Calculated properties

orthorhombic In6Ga4As3P3Sb4 (space group C222, No. 21)
functional: PET-OMat-S (machine-learned potential)
bulk modulus K: 48 GPa

ZrSSe (space group Pnma), (010) surface, 7.7 Å film
functional: GGA-PBEsol
surface formation energy: 0.80 J/m2

orthorhombic ordered In0.5Ga0.5Se (space group Pmma, No. 51), 2D sheet, 1L
functional: rVV10
IP: 5.92 eV

tetragonal ordered Ba2.5Ca0.5Mg2 (space group P4/mmm, No. 123), (101) slab, 12.7 Å thick
functional: HSE06 hybrid DFT
remark: doubtful: it includes the strain energy of another functional's geometry
surface formation energy: 0.46 J/m2

monoclinic Al7As6Sb (space group Cm, No. 8), Mg incorporated on the Al sublattice (site 5 of 7), substituted fraction x = 1/21
functional: r2SCAN meta-GGA
calculated largest eigenvalue gap in the neighborhood of the Fermi level: 1.342 eV
calculated highest occupied to lowest unoccupied eigenvalue gap: 0.000 eV

monoclinic MnGa2S2Se2 (space group C2, No. 5), Pb incorporated on the Ga sublattice (site 1 of 2), substituted fraction x = 1/10
functional: GGA-PBEsol
calculated highest occupied to lowest unoccupied eigenvalue gap: 0.354 eV

Cu3Au-type Pd3Sn, (311) slab, 4.8 Å thick
functional: r2SCAN meta-GGA
calculated E_gap: 0.00 eV

orthorhombic Au7Zn2Ga2 (space group Imm2, No. 44), (010) slab, 6.2 Å thick
functional: GGA-PBEsol
calculated E_gap: 0.00 eV

trigonal MoZnInF6 (space group P312, No. 149)
functional: GGA-PBEsol
C33: 35.24 GPa
C44: 10.46 GPa
highest spin moment of any atom: 1.916 μB
Poisson's ratio (Voigt–Reuss–Hill average): 0.360
polycrystalline longitudinal sound velocity: 3.467 km/s
aggregate shear-wave velocity VS: 1.621 km/s

cubic Sc2Zr6SO (space group Fm-3m, No. 225)
functional: LDA (VWN)
DOS within ~0.4 eV of EF: 0.855 states/eV per atom

alpha-PbO2-type germania (space group Pbcn, No. 60), Ta incorporated on the Ge sublattice, 12.5% Ta-doped
functional: r2SCAN meta-GGA
a: 4.409 Å
lattice parameter b: 5.392 Å
lattice parameter c: 4.858 Å
average distance from the dopant site to its 6 nearest neighbors: 1.991 Å
relative change in mean atomic volume: 5.445 %

tetragonal Ca9In4 (space group I4/m, No. 87), (101) slab, 9.8 Å thick
functional: r2SCAN meta-GGA
work function φ: 2.58 eV

monoclinic InAl4As3Sb2 (space group Cm, No. 8), (010) slab, 8.4 Å thick
functional: HSE06 hybrid DFT
surface formation energy: 0.62 J/m2

hexagonal BaAuGe (space group P-6m2, No. 187), (11-20) slab, 11.1 Å thick
functional: PET-OMat-S (machine-learned potential)
surface formation energy: 0.61 J/m2

tetragonal Ca2AsH (space group P4/nmm, No. 129), (100) slab, 6.5 Å thick
functional: DFT-LDA
EA: 2.22 eV

trigonal Cs2UI6 (space group P-3m1, No. 164)
functional: GGA-PBEsol
remark: doubtful
spin polarisation near the Fermi level: 100 %

triclinic copper fluorosilicate (space group P-1, No. 2), neutral F interstitial, supercell of 32 atoms
functional: HSE06 hybrid DFT
calculated largest eigenvalue gap in the neighborhood of the Fermi level: 3.234 eV
calculated highest occupied to lowest unoccupied eigenvalue gap: 2.089 eV
M_tot per cell: 5 μB
highest spin moment of any atom: 1.150 μB

B1 zinc oxide, Hf incorporated on the Zn sublattice, substituted fraction x = 1/27
functional: DD-RSH-CAM
calculated highest occupied to lowest unoccupied eigenvalue gap: 0.000 eV

tetragonal HfCu2Si2 (space group I4/mmm, No. 139), (100) slab, 5.5 Å thick
functional: DFT-LDA
calculated E_gap: 0.00 eV

6R-tantalum disulfide, Fe incorporated on the Ta sublattice (site 1 of 2), substituted fraction x = 1/8
functional: DFT-LDA
DOS within ~0.4 eV of EF: 0.457 states/eV per atom

orthorhombic platinum silicide, Zr incorporated on the Pt sublattice, 25% Zr-doped
functional: DFT-LDA
DOS within ~0.4 eV of EF: 0.472 states/eV per atom

NdAsO4 (space group I41/a), (001) surface, 8.6 Å film
functional: GGA-PBEsol
⟨dNN⟩: 1.820 Å
distance between the top and bottom atomic planes of the slab: 7.489 Å
minimum interatomic distance: 1.691 Å

Hf2Cu3Ga (space group Fmmm), Ag substituting for Cu (site 1 of 2), 8.33% Ag
functional: GGA-PBEsol
DOS within ~0.4 eV of EF: 0.643 states/eV per atom

tetragonal Ti3RhZn2 (space group P4mm, No. 99), (110) slab, 6.6 Å thick
functional: HSE06 hybrid DFT
work function φ: 4.66 eV